DFT results

the gas-phase dissociative electron attachment e⁻ + disilazane → SiH3NH⁻ + SiH3 by ωB97M-V//ωB97X-D3(BJ) (remark: not checked against measurements) → thermochemical reaction threshold ΔE(0 K) 2.67 eV
borosilicate glass with an atomic ratio B:Si = 4:15 (modeled as Si30B8O72), reaction B-O + NH3 → B-NH2 + H-O of one molecule with one B-O bond, at one 1.37 Å bond picked for a low product, with the attacked B bonded to 3 O, and the leaving O to 2 B at an angle of 130° to the bond, with the molecule beside it, before it reacts by r2SCAN+rVV10 (remark: the glass is a bond-switching model) → d(B–O) between the attacked and leaving atoms 1.44 Å, separation between the B under attack and the incoming molecule's N 1.66 Å, separation between the incoming molecule's N and the transferred H 1.02 Å, internuclear distance r from the migrating H to the leaving-group O 2.76 Å
a 6-atom Sn cluster on bare MgO(100), lowest form found, unreacted with the surface by rev-vdW-DF2 (remark: the same calculation in r2SCAN+rVV10 missed its lab check) → binding energy per atom relative to isolated adatoms (positive = bound) 1.52 eV, single-atom removal energy, referenced to an isolated adatom on the surface 2.08 eV, splitting energy into 4-atom + 2-atom adsorbed clusters 1.68 eV, splitting energy into 3-atom + 3-atom adsorbed clusters 2.67 eV
RuCpEt(CO)2 adsorbed on dried amorphous SiO2, with strained, exposed Si and 1.4 free OH per nm², not dissociated, surface concentration 0.69E14 cm-2 by ωB97M-V//r2SCAN+rVV10 (remark: the same calculation in r2SCAN+rVV10 missed its lab check; one small patch, and a learned potential made the glass; the surface is metastable, as it has a lower form) → energy of adsorption, negative when adsorption is favorable -0.89 eV
Al4Ca in I4/mmm, Al vacancy, site point group 4mm, Wyckoff multiplicity 4 by r2SCAN → defect relaxation volume (125-site supercell) -17.1 Å^3
β-silicon nitride, Se-on-N substitution, N site with 3 Si ligands, mean bond length 1.74 Å, net spin moment 0 μB when the charge is +1 and 1 μB when it is 0, metastable geometry at charge 0 by HSE06 + one-dimensional multiphonon theory (remark: one charge is never the lowest (negative U); from an extrapolated curve; near or past the s-wave limit, so it only shows fast capture; such values missed their lab check badly, and real capture can be far faster) → electron capture cross-section σ_n at 300 K via direct multiphonon emission, defect charge q = +1 before capture 1.8e-12 cm², electron capture cross-section σ_n at 150 K via direct multiphonon emission, defect charge q = +1 before capture 3.9e-12 cm², electron capture cross-section σ_n at 450 K via direct multiphonon emission, defect charge q = +1 before capture 1.1e-12 cm², direct multiphonon rate coefficient for electron capture at T = 300 K into the defect with initial charge q = +1 2.5e-05 cm³/s, local Arrhenius activation energy of the electron-capture cross-section σ_n at about 300 K, trap charge +1 before capture -0.03 eV
bare RuAl(110), surface Ru atom (bonded to 6 Al and 4 Ru, and to Cl of the adsorbate; 0.1 Å above the adsorbate-free surface's top heavy atom; one of 2 alike) beside reacted BCl3 (split into BCl2 (on Ru) and Cl (on Al and Ru)), coverage 1.00 per nm² by r2SCAN ΔSCF on r2SCAN+rVV10 geometries (remark: its lab check passed, but had no case like this; other products may be lower) → Ru 3d5/2 binding energy shift relative to the substrate peak -0.01 eV, ΔBE_initial(Ru 3d5/2) vs. substrate peak 0.14 eV, Ru 3d5/2 final-state shift vs. the substrate line -0.15 eV
pristine TiN(100), reaction MoCp2H2 → MoH2(C5H5)* + C5H5* (MoCp2H2 = bis(cyclopentadienyl)dihydridomolybdenum) at a full inhibitor layer of butanethiol (bound by BuSH → C4H9S* + ½ H2; 5.6 per nm²), less one molecule per cell,, 1.78 nm² supercell, gas pressure 10 Pa by transition-state theory on r2SCAN+rVV10 (remark: not checked against measurements; from a constrained structure, not a true saddle; the final products' energy is unknown; the inhibitors move aside, over an unknown barrier; the reference layer relaxed to a lower form; with estimated vibrations) → log10 of net reaction events per site per second at 150 °C, disregarding competing reactions -37.8, log10 of net reaction events per site per second at 250 °C, disregarding competing reactions -30.7, log10 of net reaction events per site per second at 350 °C, disregarding competing reactions -25.9